{"compound": "Ag(OH)F", "space_group": "P212121", "method": "r²SCAN", "net magnetic moment [μB per atom]": 0.00}
{"compound": "CeNp3O8", "space_group": "Cmmm, #65", "method": "r²SCAN+U", "net magnetic moment [μB per atom]": 0.75}
{"compound": "Ba3N3Os", "space_group": "P63/m, #176", "method": "r²SCAN", "net magnetic moment [μB per atom]": 0.00}
{"compound": "K2InPuBr6", "space_group": "P21/c", "method": "r²SCAN+rVV10", "net magnetic moment [μB per atom]": 0.50}
{"compound": "Ti5MnFe4", "space_group": "P4/mmm", "method": "r²SCAN", "net magnetic moment [μB per atom]": 0.04}
{"compound": "Br6MnRbTl2", "space_group": "P1, #1", "method": "r²SCAN+U+rVV10", "net magnetic moment [μB per atom]": 0.40}
{"compound": "ClMnSbSe2", "space_group": "C2/m, #12", "method": "r²SCAN+rVV10", "net magnetic moment [μB per atom]": 0.00}
{"compound": "F11OV3", "space_group": "Pc, #7", "method": "r²SCAN+U+rVV10", "net magnetic moment [μB per atom]": 0.00}